* splitting of adsorbed Si3H8 into adsorbed SiH3SiHSiH3 and one hydrogen adatom on Si-terminated CoSi2(111) with silicon predeposited at an areal density of 16.1 atoms/nm², simulation cell of 1.12 nm² in the surface plane: harmonic transition-state theory on r2SCAN+rVV10//rev-vdW-DF2 (remark: the same calculation in rev-vdW-DF2 missed its lab check on clean surfaces' barriers) log10 of the forward rate constant in s⁻¹ (200 °C) 8.3, log10 of the forward rate constant in s⁻¹ (300 °C) 9.0, log10 of the forward rate constant in s⁻¹ (400 °C) 9.5, log10 of the backward rate constant in s⁻¹ (300 °C, per site at unit coverages) -0.9, log10 of the reaction probability per collision from the gas (300 °C) -3.6
* surface reaction cyclo[C(CH2CH3)(SiCl2)CHCHCHCH](ads) → cyclo[C(CH2CH3)(SiCl)CHCHCHCH](ads) + Cl(ads) on NiSi(111) with mixed Ni/Si termination: harmonic transition-state theory on RPBE//rev-vdW-DF2 (remark: the saddle has no imaginary mode on a rigid slab; the barrier may be too low, as DFT didn't follow the whole path) log10 of the forward rate constant in s⁻¹ (200 °C) 10.5, log10 of the forward rate constant in s⁻¹ (300 °C) 10.9, log10 of the forward rate constant in s⁻¹ (400 °C) 11.1
* CH3CHNHCH3* → CH3CNHCH3* + H* on Rh(111): harmonic transition-state theory on optB88-vdW//rev-vdW-DF2 (remark: the same calculation in rev-vdW-DF2 missed its lab check on barriers) log10 of the forward rate constant in s⁻¹ (200 °C) 7.8, log10 of the forward rate constant in s⁻¹ (300 °C) 8.6, log10 of the forward rate constant in s⁻¹ (400 °C) 9.2, log10 of the backward rate constant in s⁻¹ (300 °C, per site at unit coverages) 6.8
* surface reaction MoO(OH)F2* + H* ⟶ MoOF2* + H2O* on the Mo(110) slab: harmonic transition-state theory on rev-vdW-DF2 (remark: this method missed its lab check on barriers; the saddle is only one stage's, and another may be higher; DFT didn't follow the whole path) log10 of the forward rate constant in s⁻¹ (200 °C, per site at unit coverages) -3.8, log10 of the forward rate constant in s⁻¹ (300 °C, per site at unit coverages) -0.7, log10 of the forward rate constant in s⁻¹ (400 °C, per site at unit coverages) 1.5, log10 of the backward rate constant in s⁻¹ (300 °C, per site at unit coverages) 8.4
* reaction NH3* + Cl* → NH2* + HCl* on the Al/Ir-terminated IrAl(110) surface: harmonic transition-state theory on r2SCAN+rVV10//rev-vdW-DF2 (remark: the same calculation in rev-vdW-DF2 missed its lab check on barriers; a lower minimum lies just before the saddle) log10 of the forward rate constant in s⁻¹ (200 °C, per site at unit coverages) -2.2, log10 of the forward rate constant in s⁻¹ (300 °C, per site at unit coverages) 0.2, log10 of the forward rate constant in s⁻¹ (400 °C, per site at unit coverages) 1.9
* HCOOH* dissociation into HCO* and OH* on F-precovered Ir(111) (11.6 F/nm²), simulation cell of 1.03 nm² in the surface plane: harmonic transition-state theory on RPBE//rev-vdW-DF2 log10 of the forward rate constant in s⁻¹ (200 °C) 1.8, log10 of the forward rate constant in s⁻¹ (300 °C) 3.6, log10 of the forward rate constant in s⁻¹ (400 °C) 4.9, log10 of the backward rate constant in s⁻¹ (300 °C, per site at unit coverages) 9.3
* CCHOH* → CCHO* + H* on Ru(0001): harmonic transition-state theory on RPBE//rev-vdW-DF2 log10 of the forward rate constant in s⁻¹ (200 °C) 7.2, log10 of the forward rate constant in s⁻¹ (300 °C) 8.3, log10 of the forward rate constant in s⁻¹ (400 °C) 9.1, log10 of the backward rate constant in s⁻¹ (300 °C, per site at unit coverages) 7.9
* the reaction Co(CH3)Cl* → CoCl* + CH3* on Al/Co-terminated CoAl(110): harmonic transition-state theory on rev-vdW-DF2 (remark: this method missed its lab check on barriers) log10 of the forward rate constant in s⁻¹ (200 °C) 12.3, log10 of the forward rate constant in s⁻¹ (300 °C) 12.6, log10 of the forward rate constant in s⁻¹ (400 °C) 12.8
* the reaction Si3H8* → SiH3SiHSiH3* + H* on Si-terminated C54-TiSi2(111) precovered with 10.3 Cl per nm², 1.36 nm² cell: harmonic transition-state theory on optB88-vdW//rev-vdW-DF2 (remark: the same calculation in rev-vdW-DF2 missed its lab check on clean surfaces' barriers; the surface itself rearranges; the layer rearranges into a lower form than its reference; an adsorbed state may be short-lived; it may split as it lands; the layer has a lower arrangement that the search missed; counts from the reactant's rearranged layer; the top may be too high, as its layer is in a higher form than the reactant's; may include a further rebuilding of the surface) log10 of the forward rate constant in s⁻¹ (200 °C) -10.2, log10 of the forward rate constant in s⁻¹ (300 °C) -6.4, log10 of the forward rate constant in s⁻¹ (400 °C) -3.8
* dissociation of C2H4* into CH2CH* and H* on Si-terminated hexagonal MoSi2(10-11): harmonic transition-state theory on rev-vdW-DF2 (remark: this method missed its lab check on barriers) log10 of the forward rate constant in s⁻¹ (200 °C) 6.2, log10 of the forward rate constant in s⁻¹ (300 °C) 7.3, log10 of the forward rate constant in s⁻¹ (400 °C) 8.1, log10 of the backward rate constant in s⁻¹ (300 °C, per site at unit coverages) 7.6, log10 of the reaction probability per collision from the gas (300 °C) 0.0
* the reaction CH3CCCCH2* → CH2CCCCH2* + H* on Ru/Si-terminated CsCl-type RuSi(110): harmonic transition-state theory on optB88-vdW//rev-vdW-DF2 (remark: the same calculation in rev-vdW-DF2 missed its lab check on barriers) log10 of the forward rate constant in s⁻¹ (200 °C) 4.5, log10 of the forward rate constant in s⁻¹ (300 °C) 6.0, log10 of the forward rate constant in s⁻¹ (400 °C) 7.0, log10 of the backward rate constant in s⁻¹ (300 °C, per site at unit coverages) 7.8
* the reaction AlH(CH3)2Br* → AlH(CH3)Br* + CH3* on Al-terminated Al3Ti(110): harmonic transition-state theory on RPBE//rev-vdW-DF2 (remark: the saddle is mainly another motion than the bond's breaking) log10 of the forward rate constant in s⁻¹ (200 °C) 10.1, log10 of the forward rate constant in s⁻¹ (300 °C) 10.6, log10 of the forward rate constant in s⁻¹ (400 °C) 10.9, log10 of the backward rate constant in s⁻¹ (300 °C, per site at unit coverages) 6.7